Computed values

Compound & Symmetry & Theory & Result \\
\hline
aluminum oxide & R$\bar{3}$ & r²SCAN + SOC & energy separation of the spin-split valence bands 0.00 meV; VB spin-splitting coefficient α 0.00 eV Å; conduction band spin-splitting energy 0.00 meV; conduction-band spin-splitting coefficient α 0.00 eV Å \\
InAgGeTe$_{4}$ & I$\bar{4}$ & r²SCAN+rVV10 & ΔE(VB1–VB2) 0.00 eV \\
Hf6MoFe5 & Cmmm & r2SCAN & magnetization M 0.2 Bohr magnetons per atom \\
Au2Zn2Al & Pmmn & r2SCAN & bulk modulus B$_{0}$ 107 GPa \\
iron tetrafluoride & P2$_{1}$2$_{1}$2$_{1}$ & r²SCAN+U & m$_{e}$* (DOS) 11 m_0; effective density of states for electrons at T = 300 K 9.5e+20 per cm³; CB1–CB2 separation within the CBM spin channel 0.00 eV; E$_{CBM}$(opposite spin) − E$_{CBM}$ 1.02 eV; m$_{h}$* 1.6 m_0; hole density-of-states effective mass 1.1 m_0 \\
ZnRuSrP & P4/nmm & r2SCAN & bare Drude plasma energy 4.31 eV; minimum unscreened ħω_p over polarizations 1.55 eV; lowest plasmon energy 4.71 eV; width of the transparency window above the plasmon 0.00 eV; −ε′/ε″ (633 nm) 0.23; solar absorptance of an opaque sample 45 % \\
V4MoSe9S & R3m & r²SCAN+rVV10 & spin polarization ratio at the Fermi level -47 % \\
Au2ZnAl & Cm & r2SCAN & DOS(E$_{F}$) 0.20 per eV per atom \\
BiIrTi$_{6}$ & Pm$\bar{3}$ & r2SCAN & 6p orbital population per Bi atom (occupied states) 3.8; occupied Bi 6p band centre relative to E$_{F}$ -4.07 eV \\
Zn$_{2}$Ir$_{2}$La & P4/mmm & r2SCAN & ε$_{2}$ at 0.5 eV excluding the intraband (Drude) term 30; ε$_{2}$ at 0.75 eV excluding the intraband (Drude) term 27; ε$_{2}$ at 1 eV excluding the intraband (Drude) term 30; ε$_{2}$ at 1.25 eV excluding the intraband (Drude) term 36; ε$_{2}$ at 1.5 eV excluding the intraband (Drude) term 37; ε$_{2}$ at 2 eV excluding the intraband (Drude) term 23 \\
GaIrGe$_{2}$ & Cmcm & r2SCAN & N(E$_{F}$) including spin-orbit coupling 0.19 per eV per atom \\
In$_{2}$CoTi$_{6}$ & P$\bar{6}$2m & r2SCAN & NN Ti–Co separation 2.41 Å; NN Ti–In separation 2.87 Å \\